Formula	Case	Theory	Remark	In 1s XPS binding energy shift (initial-state approximation) referenced to the mean of all In sites in the defect-free film [eV]	Defect-induced initial-state shift in the In 1s binding energy of the same atom [eV]
amorphous phase of InGaZnO₄ (3 K/ps quench)	In atom (bonded to 6 O; to 5 O without the defect; 3.09 Å from the defect) at an O vacancy (charge 0; the missing O was bonded to 3 In and 1 Zn; nearest metals Zn at 1.7 Å, In at 1.8 Å, In at 2.6 Å, In at 3.1 Å and In at 3.3 Å)	r²SCAN	not checked against measurements; a learned potential made the glass; with the core hole its sign may differ	-0.14	0.12